DFT results

* indium telluride In3Te4 in No. 166, selenium atom occupying a tellurium lattice site (SeTe) (3-fold site), site fraction 1/16: r²SCAN+D3(BJ) lattice constant a 4.266 Å, lattice constant c 40.73 Å, mean distance from the doped site to its 3 nearest neighbours 2.698 Å, change in volume per atom -1.148 %
* cadmium tin oxide CdSn5O6 in No. 25, nitrogen atom occupying an oxygen lattice site (NO) (site 1 of 4), site fraction 1/12: LDA density of states within about 0.4 eV of the Fermi level 0.123 states/eV per atom
* GeSi2N4 in No. 11, (010) surface plane, 7.4 Å thin film: PBEsol surface energy 2.59 J/m²
* ordered Si0.5Ge0.5 in No. 8, neutral missing germanium atom (VGe) (site 2 of 5), 30-atom cell, Si-rich growth conditions: PBE (remark: doubtful: it includes the strain energy of another functional's geometry) defect formation energy 1.83 eV